Relaxed structures from a DFT study of a free-standing 0.86 nm diameter [0001] nanowire of Cu2Al3 (P-3m1); 20 atoms per repeat

They can include metastable forms, forms that only their symmetry keeps from distorting, and reference structures, such as a clean host or a free molecule. Many lattices were held, and may come from another functional.

A wire (12 Al and 8 Cu atoms), relaxed in PBEsol:
20
Lattice="4.9895 0 0 0 18.4 0 0 -9.2 15.9349" pbc="T F F"
Cu 4.269 5.139 4.69
Al 1.784 5.199 4.685
Al 3.227 3.08 5.674
Cu 0.715 3.162 5.669
Al 3.205 7.143 5.807
Cu 0.72 7.169 5.861
Al 4.913 1.119 6.816
Al 0 5.186 6.953
Al 1.773 3.159 8.011
Al 1.762 7.346 8.137
Cu 4.275 7.309 8.064
Cu 4.228 3.246 8.158
Cu 0.658 1.242 9.145
Al 3.162 1.134 9.167
Cu 0.762 5.112 9.235
Al 3.217 5.283 9.237
Al 0.076 7.338 10.406
Al 0 3.08 10.6
Cu 4.331 5.26 11.465
Al 1.827 5.294 11.569

A wire (12 Al and 8 Cu atoms), relaxed in r2SCAN:
20
Lattice="4.9895 0 0 0 18.4 0 0 -9.2 15.9349" pbc="T F F"
Al 1.781 5.217 4.657
Cu 4.261 5.157 4.678
Al 3.222 3.126 5.674
Cu 0.712 3.171 5.684
Cu 0.728 7.169 5.839
Al 3.209 7.158 5.777
Al 4.785 1.16 6.851
Al 4.988 5.197 6.933
Al 1.772 3.119 8.008
Al 1.767 7.323 8.096
Cu 4.278 7.293 8.063
Cu 4.215 3.284 8.173
Cu 0.669 1.222 9.159
Al 3.187 1.152 9.227
Cu 0.774 5.08 9.209
Al 3.218 5.306 9.27
Al 0.206 7.288 10.387
Al 0.001 3.085 10.592
Cu 4.32 5.258 11.488
Al 1.803 5.234 11.583
